At the r2SCAN+rVV10 level, P4/nmm BiOBr(001) on Pnma Sb2Se3(100) shows an ideal work of separation of 0.220 J/m2, a closest atomic contact across the interface of 3.54 angstrom and an interface dipole of -0.00232 eV.
According to r2SCAN+rVV10, cubic GeTe(110) deposited on zircon-type ZrSiO4(100) has an ideal work of separation of 0.697 J/m2, a closest atomic contact across the interface of 2.03 angstrom and an interface dipole of 0.133 eV.
According to r2SCAN+rVV10, hexagonal YCu5(0001) deposited on cubic GaSb(111)B, fit 2 (remark: this method failed a lab check: work of separation) has an ideal work of separation of 2.22 J/m2.
According to r2SCAN+rVV10, rutile-type IrO2(100) deposited on hexagonal Hf(0001) has an ideal work of separation of 7.44 J/m2, a closest atomic contact across the interface of 1.98 angstrom and a CPD of 1.53 eV.
According to r2SCAN+rVV10, the interface between Cu(001) and TaN-terminated ε-TaN-structured TaN(0001) has an ideal work of separation of 2.30 J/m2, a work of adhesion (lesser of the work of separation and twice the metal surface energy) of 2.30 J/m2, an angle of contact of 82.1 degrees and an interfacial distance of 1.99 angstrom.
At the r2SCAN+rVV10 level, Pnma CaTiO3(010) on Pm-3m LaAlO3(100), fit 3 shows an ideal work of separation of 3.04 J/m2, a closest atomic contact across the interface of 1.81 angstrom and an interface dipole of -1.67 eV.
According to r2SCAN+rVV10, t-ZrO2(100) deposited on rhombohedral SrZrN2(10-14) has an ideal work of separation of 1.96 J/m2, a closest atomic contact across the interface of 2.15 angstrom and an interface dipole of 1.13 eV.
According to r2SCAN+rVV10, Fm-3m CsF(110) on Cmc21 K2S3(100) has an ideal work of separation of 0.231 J/m2, a closest atomic contact across the interface of 2.50 angstrom and an interface dipole of -1.52 eV.
According to r2SCAN+rVV10, cubic Ir(110) deposited on tetragonal W2B(101), fit 2 has an ideal work of separation of 7.38 J/m2, a closest atomic contact across the interface of 2.09 angstrom and a CPD of 0.580 eV.
According to r2SCAN+rVV10, cubic BaF2(111) deposited on M'-type GdTaO4(010) has an ideal work of separation of 0.857 J/m2, a closest atomic contact across the interface of 2.20 angstrom and an interface dipole of -1.09 eV.
According to r2SCAN+rVV10, the interface between RuAl(110) and W2C(111) has an ideal work of separation of 3.67 J/m2, a work of adhesion (lesser of the work of separation and twice the metal surface energy) of 3.67 J/m2, an angle of contact of 68.9 degrees and an interfacial distance of 1.79 angstrom.
According to r2SCAN+rVV10, cubic CdSe(100) deposited on 3R-CuCrO2(1-102) has an ideal work of separation of 0.745 J/m2, a closest atomic contact across the interface of 2.26 angstrom and an interface dipole of 0.0392 eV.
At the r2SCAN+rVV10 level, face-centered cubic Al(111) deposited on trigonal MgI2(01-11), fit 4 (remark: this method failed a lab check: work of separation) shows an ideal work of separation of 0.277 J/m2.
At the r2SCAN+rVV10 level, monoclinic Y2GeO5(10-1) deposited on monoclinic HfO2(11-1) shows an ideal work of separation of 1.59 J/m2, a closest atomic contact across the interface of 1.96 angstrom and an interface dipole of -0.812 eV.
At the r2SCAN+rVV10 level, Pm-3m ZrRu(110) on Fm-3m BaS(100), fit 2 (remark: this method failed a lab check: work of separation) shows an ideal work of separation of 1.23 J/m2.
According to r2SCAN+rVV10, cubic CsF(100) deposited on trigonal BeF2(10-11) has an ideal work of separation of 0.631 J/m2, a closest atomic contact across the interface of 1.48 angstrom and an interface dipole of -1.76 eV.
At the r2SCAN+rVV10 level, trigonal HfS2(0001) deposited on apatite Ca5P3O12F(0001) shows an ideal work of separation of 0.308 J/m2, a closest atomic contact across the interface of 2.98 angstrom and an interface dipole of 0.161 eV.
According to r2SCAN+rVV10, bct In(101) deposited on orthorhombic SrSnO3(001) (remark: this method failed a lab check: work of separation) has an ideal work of separation of 1.05 J/m2.
At the r2SCAN+rVV10 level, L12-ordered CuAu3(100) deposited on B1 LiF(100) (remark: this method failed a lab check: work of separation) shows an ideal work of separation of 0.491 J/m2.
At the r2SCAN+rVV10 level, trigonal AgScSe2(10-12) deposited on orthorhombic CsCuO(110) shows an ideal work of separation of 0.266 J/m2, a closest atomic contact across the interface of 3.51 angstrom and an interface dipole of 2.40 eV.
At the r2SCAN+rVV10 level, tetragonal Th2N2Te(102) deposited on rhombohedral Ba2NF(10-14) shows an ideal work of separation of 1.12 J/m2, a closest atomic contact across the interface of 2.34 angstrom and an interface dipole of 1.67 eV.
According to r2SCAN+rVV10, hexagonal Hf(0001) deposited on hexagonal Ta2AlC(0001) has an ideal work of separation of 5.27 J/m2, a closest atomic contact across the interface of 3.04 angstrom and a CPD of -0.407 eV.